{"compound": "monoclinic hafnium dioxide", "system": "gold interstitial, net spin 0 μB at charge +1 and 1 μB at charge 0", "method": "r²SCAN", "remark": "one charge is never the lowest (negative U); the host also self-traps holes; such energies were too low in their lab check", "vertical emission energy if radiative (hole capture at charge 0) [eV]": 2.09, "vertical photoionization energy (hole release from charge +1) [eV]": 4.33}